Compound, Symmetry, Functional, Enthalpy of formation [eV per atom]
Al3NP2, Pm, r2SCAN meta-GGA, -0.83